Computed values

According to Boltzmann equation in r2SCAN+U, with Na's mass set to 92, Na2 Ni3 O5 in P1̄, #2 (temperature: 300, mass of: Na, mass: 92.0) has a mean relative phonon linewidth at 300 K (BTE, r2SCAN+U, one element's mass changed) of 1.40 %, an off-diagonal fraction of the phonon thermal conductivity at 300 K in an r2SCAN+U BTE calculation with the mass of one atomic species changed of 5.21 %, a relative contribution of four-phonon processes to the scattering of heat-carrying modes at 300 K, from the r²SCAN+U Boltzmann transport equation with the atomic mass of one element modified of 5.3 % and a phonon MFP at 50% κL accumulation at 300 K from the r2SCAN+U BTE with the atomic mass of one element modified of 46.8 nm.
According to Boltzmann equation in r2SCAN+U, with Mo's mass set to 27, Mg1 Mo2 O4 in Fd3̄m, #227 (temperature: 300, grain: 50, mass of: Mo, mass: 27.0) has a mean relative phonon linewidth at 300 K (BTE, r2SCAN+U, one element's mass changed) of 0.50 %, an off-diagonal fraction of the phonon thermal conductivity at 300 K in an r2SCAN+U BTE calculation with the mass of one atomic species changed of 2.00 %, a relative contribution of four-phonon processes to the scattering of heat-carrying modes at 300 K, from the r²SCAN+U Boltzmann transport equation with the atomic mass of one element modified of 12.0 % and a phonon MFP at 50% κL accumulation at 300 K from the r2SCAN+U BTE with the atomic mass of one element modified of 85.2 nm.
According to Boltzmann equation in r2SCAN+U, with Gd's mass set to 88.9, monoclinic Gd₂MoO₆ (temperature: 300, grain: 20, mass of: Gd, mass: 88.9) has a mean relative phonon linewidth at 300 K (BTE, r2SCAN+U, one element's mass changed) of 2.40 %, an off-diagonal fraction of the phonon thermal conductivity at 300 K in an r2SCAN+U BTE calculation with the mass of one atomic species changed of 21.00 %, a relative contribution of four-phonon processes to the scattering of heat-carrying modes at 300 K, from the r²SCAN+U Boltzmann transport equation with the atomic mass of one element modified of 4.7 % and a phonon MFP at 50% κL accumulation at 300 K from the r2SCAN+U BTE with the atomic mass of one element modified of 20.5 nm.
At the Boltzmann equation in r2SCAN+U, with Y's mass set to 157.2 level, Gd3 O16 V4 Y1 in C222, #21 (temperature: 300, grain: 20, mass of: Y, mass: 157.2) shows a mean relative phonon linewidth at 300 K (BTE, r2SCAN+U, one element's mass changed) of 2.19 %, an off-diagonal fraction of the phonon thermal conductivity at 300 K in an r2SCAN+U BTE calculation with the mass of one atomic species changed of 8.52 %, a relative contribution of four-phonon processes to the scattering of heat-carrying modes at 300 K, from the r²SCAN+U Boltzmann transport equation with the atomic mass of one element modified of 6.3 % and a phonon MFP at 50% κL accumulation at 300 K from the r2SCAN+U BTE with the atomic mass of one element modified of 37.3 nm.
At the Boltzmann equation in r2SCAN+U, with Y's mass set to 22.2 level, Y2Mn2O7 in Fd-3m (temperature: 300, mass of: Y, mass: 22.2) shows a mean relative phonon linewidth at 300 K (BTE, r2SCAN+U, one element's mass changed) of 1.80 %, an off-diagonal fraction of the phonon thermal conductivity at 300 K in an r2SCAN+U BTE calculation with the mass of one atomic species changed of 8.00 %, a relative contribution of four-phonon processes to the scattering of heat-carrying modes at 300 K, from the r²SCAN+U Boltzmann transport equation with the atomic mass of one element modified of 5.0 % and a phonon MFP at 50% κL accumulation at 300 K from the r2SCAN+U BTE with the atomic mass of one element modified of 48.2 nm.
According to Boltzmann equation in r2SCAN+U, with Mn's mass set to 183.8, manganese tungsten oxide (MnWO₄) in P2/c, #13 (temperature: 300, mass of: Mn, mass: 183.8) has a mean relative phonon linewidth at 300 K (BTE, r2SCAN+U, one element's mass changed) of 1.76 %, an off-diagonal fraction of the phonon thermal conductivity at 300 K in an r2SCAN+U BTE calculation with the mass of one atomic species changed of 4.65 %, a relative contribution of four-phonon processes to the scattering of heat-carrying modes at 300 K, from the r²SCAN+U Boltzmann transport equation with the atomic mass of one element modified of 6.8 % and a phonon MFP at 50% κL accumulation at 300 K from the r2SCAN+U BTE with the atomic mass of one element modified of 16.5 nm.
According to Boltzmann equation in r2SCAN+U, with Ba's mass set to 87.6, double perovskite Ba₂NiMoO₆ in Fm3̄m, #225 (temperature: 300, grain: 50, mass of: Ba, mass: 87.6) has a mean relative phonon linewidth at 300 K (BTE, r2SCAN+U, one element's mass changed) of 1.36 %, an off-diagonal fraction of the phonon thermal conductivity at 300 K in an r2SCAN+U BTE calculation with the mass of one atomic species changed of 3.61 %, a relative contribution of four-phonon processes to the scattering of heat-carrying modes at 300 K, from the r²SCAN+U Boltzmann transport equation with the atomic mass of one element modified of 8.4 % and a phonon MFP at 50% κL accumulation at 300 K from the r2SCAN+U BTE with the atomic mass of one element modified of 28.7 nm.
At the Boltzmann equation in r2SCAN+U, with Pb's mass set to 51 level, O3 Pb1 V1 in P4mm, #99 (temperature: 300, mass of: Pb, mass: 51.0) shows a mean relative phonon linewidth at 300 K (BTE, r2SCAN+U, one element's mass changed) of 1.61 %, an off-diagonal fraction of the phonon thermal conductivity at 300 K in an r2SCAN+U BTE calculation with the mass of one atomic species changed of 1.61 %, a relative contribution of four-phonon processes to the scattering of heat-carrying modes at 300 K, from the r²SCAN+U Boltzmann transport equation with the atomic mass of one element modified of 6.3 % and a phonon MFP at 50% κL accumulation at 300 K from the r2SCAN+U BTE with the atomic mass of one element modified of 34.1 nm.
At the Boltzmann equation in r2SCAN+U, with Fe's mass set to 12 level, Na4Cu3FeO8 in R-3m (temperature: 300, mass of: Fe, mass: 12.0) shows a mean relative phonon linewidth at 300 K (BTE, r2SCAN+U, one element's mass changed) of 1.13 %, a relative contribution of four-phonon processes to the scattering of heat-carrying modes at 300 K, from the r²SCAN+U Boltzmann transport equation with the atomic mass of one element modified of 4.8 % and a phonon MFP at 50% κL accumulation at 300 K from the r2SCAN+U BTE with the atomic mass of one element modified of 35.4 nm.
According to Boltzmann equation in r2SCAN+U, with O's mass set to 64, La2NiTiO6 in P21/c (temperature: 300, mass of: O, mass: 64.0) has a mean relative phonon linewidth at 300 K (BTE, r2SCAN+U, one element's mass changed) of 2.10 %, an off-diagonal fraction of the phonon thermal conductivity at 300 K in an r2SCAN+U BTE calculation with the mass of one atomic species changed of 15.00 %, a relative contribution of four-phonon processes to the scattering of heat-carrying modes at 300 K, from the r²SCAN+U Boltzmann transport equation with the atomic mass of one element modified of 8.0 % and a phonon MFP at 50% κL accumulation at 300 K from the r2SCAN+U BTE with the atomic mass of one element modified of 24.3 nm.
According to Boltzmann equation in r2SCAN+U, with Li's mass set to 1, Li1 Ni1 O4 Sn1 in Imma, #74 (temperature: 300, grain: 20, mass of: Li, mass: 1.0) has a mean relative phonon linewidth at 300 K (BTE, r2SCAN+U, one element's mass changed) of 1.45 %, an off-diagonal fraction of the phonon thermal conductivity at 300 K in an r2SCAN+U BTE calculation with the mass of one atomic species changed of 2.00 %, a relative contribution of four-phonon processes to the scattering of heat-carrying modes at 300 K, from the r²SCAN+U Boltzmann transport equation with the atomic mass of one element modified of 3.7 % and a phonon MFP at 50% κL accumulation at 300 K from the r2SCAN+U BTE with the atomic mass of one element modified of 56.8 nm.
At the Boltzmann equation in r2SCAN+U, with Ta's mass set to 92.9 level, 8H hexagonal perovskite Ba₂CrTaO₆ (temperature: 300, mass of: Ta, mass: 92.9) shows a mean relative phonon linewidth at 300 K (BTE, r2SCAN+U, one element's mass changed) of 1.41 %, an off-diagonal fraction of the phonon thermal conductivity at 300 K in an r2SCAN+U BTE calculation with the mass of one atomic species changed of 8.66 %, a relative contribution of four-phonon processes to the scattering of heat-carrying modes at 300 K, from the r²SCAN+U Boltzmann transport equation with the atomic mass of one element modified of 4.5 % and a phonon MFP at 50% κL accumulation at 300 K from the r2SCAN+U BTE with the atomic mass of one element modified of 88.0 nm.
At the Boltzmann equation in r2SCAN+U, with Ti's mass set to 150 level, O9 Ti2 V4 in P3̄c1, #165 (temperature: 300, grain: 50, mass of: Ti, mass: 150.0) shows a mean relative phonon linewidth at 300 K (BTE, r2SCAN+U, one element's mass changed) of 1.25 %, an off-diagonal fraction of the phonon thermal conductivity at 300 K in an r2SCAN+U BTE calculation with the mass of one atomic species changed of 3.49 %, a relative contribution of four-phonon processes to the scattering of heat-carrying modes at 300 K, from the r²SCAN+U Boltzmann transport equation with the atomic mass of one element modified of 3.7 % and a phonon MFP at 50% κL accumulation at 300 K from the r2SCAN+U BTE with the atomic mass of one element modified of 164.9 nm.
At the Boltzmann equation in r2SCAN+U, with Cl's mass set to 137.3 level, Cu3Mg(OH)6Cl2 in R-3m (temperature: 300, grain: 50, mass of: Cl, mass: 137.3) shows a mean relative phonon linewidth at 300 K (BTE, r2SCAN+U, one element's mass changed) of 3.37 %, an off-diagonal fraction of the phonon thermal conductivity at 300 K in an r2SCAN+U BTE calculation with the mass of one atomic species changed of 7.80 %, a relative contribution of four-phonon processes to the scattering of heat-carrying modes at 300 K, from the r²SCAN+U Boltzmann transport equation with the atomic mass of one element modified of 12.3 % and a phonon MFP at 50% κL accumulation at 300 K from the r2SCAN+U BTE with the atomic mass of one element modified of 20.0 nm.